Calculated properties

When GeSbS (Pnna) is calculated with HSE06+D3, the ΔHf is -0.17 eV/atom.

When cubic SrCu3Ge4O12 (Im-3) (temperature: 300) is calculated with Boltzmann equation in the hybrid HSE06, the average phonon linewidth as a percentage of frequency at room temperature from a BTE calculation at the HSE06 level is 1.19 %.